DFT results

r²SCAN predicts that La2TiCuAs2O2 (P-4m2) has a number of electrons in occupied 3d states per Cu atom of 9.7, an occupied Cu 3d band centre relative to E_F of -3.57 eV, a number of electrons in occupied 4s states per As atom of 1.6, an occupied As 4s band centre relative to E_F of -11.63 eV, a number of electrons in occupied 4p states per As atom of 4.0 and an occupied As 4p band centre relative to E_F of -3.53 eV.
r2SCAN+U+rVV10 predicts that Cl7 Cs2 Mn2 (Cmmm) has a number of electrons in occupied 5p states per Cs atom of 6.0, an occupied Cs 5p band centre relative to E_F of -7.33 eV, a number of electrons in occupied 3d states per Mn atom of 5.1, an occupied Mn 3d band centre relative to E_F of -3.89 eV, a number of electrons in occupied 3p states per Cl atom of 5.6 and an occupied Cl 3p band centre relative to E_F of -2.48 eV.
r²SCAN gives Ag6 Ga8 In1 (R3̄) a number of electrons in occupied 4d states per Ag atom of 9.8, an occupied Ag 4d band centre relative to E_F of -5.26 eV, a number of electrons in occupied 5s states per In atom of 1.4, an occupied In 5s band centre relative to E_F of -5.02 eV, a number of electrons in occupied 5p states per In atom of 1.8 and an occupied In 5p band centre relative to E_F of -3.45 eV.
r2SCAN+U predicts that Co1 Na4 O6 Po1 (P2/c) has a number of electrons in occupied 3d states per Co atom of 7.2, a centre of gravity of the occupied Co 3d states with respect to the top of the valence band of -2.39 eV, a number of electrons in occupied 6p states per Po atom of 1.4, a centre of gravity of the occupied Po 6p states with respect to the top of the valence band of -4.85 eV, a number of electrons in occupied 2p states per O atom of 5.1 and a centre of gravity of the occupied O 2p states with respect to the top of the valence band of -2.26 eV.
r²SCAN predicts that Ac1 Np1 O5 (Immm) has a number of electrons in occupied 5f states per Np atom of 3.5, a centre of gravity of the occupied Np 5f states with respect to the top of the valence band of -2.16 eV, a number of electrons in occupied 2p states per O atom of 4.5 and a centre of gravity of the occupied O 2p states with respect to the top of the valence band of -2.16 eV.
r²SCAN gives Sc5Hf5Sn6 (Amm2) a number of electrons in occupied 5p states per Sn atom of 3.2 and an occupied Sn 5p band centre relative to E_F of -2.79 eV.
r²SCAN gives Al3 O14 Si2 Sr3 Ta1 (P321) a number of electrons in occupied 3p states per Al atom of 0.7, a centre of gravity of the occupied Al 3p states with respect to the top of the valence band of -3.40 eV, a number of electrons in occupied 5d states per Ta atom of 2.3, a centre of gravity of the occupied Ta 5d states with respect to the top of the valence band of -3.37 eV, a number of electrons in occupied 3p states per Si atom of 0.9 and a centre of gravity of the occupied Si 3p states with respect to the top of the valence band of -3.87 eV.
r2SCAN+U gives Ba2LaPuO6 (P21/c) a number of electrons in occupied 5p states per Ba atom of 5.9, a centre of gravity of the occupied Ba 5p states with respect to the top of the valence band of -11.15 eV, a number of electrons in occupied 5d states per La atom of 1.3, a centre of gravity of the occupied La 5d states with respect to the top of the valence band of -2.46 eV, a number of electrons in occupied 4f states per La atom of 0.3 and a centre of gravity of the occupied La 4f states with respect to the top of the valence band of -1.52 eV.
r²SCAN gives Ir5 Mn1 Rh2 (I4/mmm) a number of electrons in occupied 3d states per Mn atom of 5.6, an occupied Mn 3d band centre relative to E_F of -3.07 eV, a number of electrons in occupied 4d states per Rh atom of 8.1, an occupied Rh 4d band centre relative to E_F of -3.35 eV, a number of electrons in occupied 5d states per Ir atom of 7.9 and an occupied Ir 5d band centre relative to E_F of -3.68 eV.
r²SCAN predicts that H6 Li1 Rb1 Si1 (P312) has a number of electrons in occupied 4p states per Rb atom of 6.0, a centre of gravity of the occupied Rb 4p states with respect to the top of the valence band of -10.39 eV, a number of electrons in occupied 3p states per Si atom of 2.7, a centre of gravity of the occupied Si 3p states with respect to the top of the valence band of -3.71 eV, a number of electrons in occupied 1s states per H atom of 1.3 and a centre of gravity of the occupied H 1s states with respect to the top of the valence band of -2.41 eV.
r²SCAN predicts that Al1 In2 La3 (P3̄m1) has a number of electrons in occupied 5p states per In atom of 1.9, an occupied In 5p band centre relative to E_F of -1.50 eV, a number of electrons in occupied 3p states per Al atom of 1.9 and an occupied Al 3p band centre relative to E_F of -1.42 eV.
r²SCAN predicts that Pd6BiSe2 (I4mm) has a number of electrons in occupied 4d states per Pd atom of 9.3, an occupied Pd 4d band centre relative to E_F of -2.93 eV, a number of electrons in occupied 6s states per Bi atom of 1.7, an occupied Bi 6s band centre relative to E_F of -11.44 eV, a number of electrons in occupied 6p states per Bi atom of 3.0 and an occupied Bi 6p band centre relative to E_F of -4.54 eV.
r2SCAN+rVV10 gives ordered In₀.₇₅Ga₀.₂₅Bi (P4̄3m) a number of electrons in occupied 5s states per In atom of 1.2, an occupied In 5s band centre relative to E_F of -5.36 eV, a number of electrons in occupied 5p states per In atom of 1.8, a number of electrons in occupied 4s states per Ga atom of 1.4, an occupied Ga 4s band centre relative to E_F of -5.41 eV and a number of electrons in occupied 4p states per Ga atom of 1.7.
r²SCAN predicts that Mo3 V1 Zr2 (R3̄m) has a number of electrons in occupied 4d states per Zr atom of 2.9, an occupied Zr 4d band centre relative to E_F of -1.49 eV, a number of electrons in occupied 3d states per V atom of 3.8, an occupied V 3d band centre relative to E_F of -1.35 eV, a number of electrons in occupied 4d states per Mo atom of 5.3 and an occupied Mo 4d band centre relative to E_F of -2.06 eV.
r²SCAN gives C3 In3 Ti2 Zr4 (C2/c) a number of electrons in occupied 5p states per In atom of 2.3, an occupied In 5p band centre relative to E_F of -2.40 eV, a number of electrons in occupied 2p states per C atom of 3.3 and an occupied C 2p band centre relative to E_F of -3.28 eV.
r²SCAN gives Nb3 S1 Te1 (P2₁/m) a number of electrons in occupied 4d states per Nb atom of 4.3, an occupied Nb 4d band centre relative to E_F of -2.55 eV, a number of electrons in occupied 5s states per Te atom of 1.7, an occupied Te 5s band centre relative to E_F of -12.77 eV, a number of electrons in occupied 5p states per Te atom of 4.1 and an occupied Te 5p band centre relative to E_F of -4.53 eV.